DFT results

formula  space group  theory  real permittivity ε′ at 633 nm  imaginary permittivity ε″ at 633 nm
Ta2GeB  P63/mmc  r2SCAN  6.0  18
CaIrPdSi₂  I-4m2, #119  r2SCAN  -6.9  13
Sr₂Pt₄Zn₃In  P-4m2, #115  r2SCAN  -9.5  16
Nb2GaC  R3m  r2SCAN  6.3  20
Ta₂MoGa  P4/mmm, #123  r2SCAN  7.2  28
Hf₂PdPt₃  Pmc2₁, #26  r2SCAN  2.1  24
BaPt₅Ge₂  Immm, #71  r2SCAN  -1.3  21
ScZn2Si  P4/mmm  r2SCAN  8.8  30